Calculated properties

Q: What does PBEsol give for diffusion of the pair of substitutional Si and a vacancy on Ni sites along the Σ9 (221)[1-10] symmetric tilt grain boundary in CsCl-type NiAl (remark: not checked against measurements; the defect's lowest form includes an antisite, and might come apart)?
A: The segregation energy referenced to the identical defect in bulk NiAl (negative values favor segregation) is -1.75 eV.